DFT results

the gas-phase dissociative electron attachment e⁻ + SiF2ClBr → SiFClBr + F⁻ / r2SCAN-D4//ωB97X-D3(BJ) (remark: not checked against measurements) / minimum energy thermochemically required for the reaction at 0 K: 3.23 eV
electron-impact fragmentation of WO2(OH)2 gas into the positive ion WO2(OH)⁺ and the negative ion OH⁻ / CCSD(T)//ωB97X-D3(BJ) (remark: not checked against measurements) / minimum energy thermochemically required for the reaction at 0 K: 12.37 eV